DFT results

1. TlSrTeI [R3m]: r²SCAN+rVV10 electron mass (in the ab plane) 1.1 m_e, electron mass (along c) 3.2 m_e
2. Y2TiVO6 [P2_1/c, monoclinic]: r²SCAN+U electron mass (along b) 1.3 m_e, electron mass (along a) 1.5 m_e, electron mass (normal to the ab plane) 8.1 m_e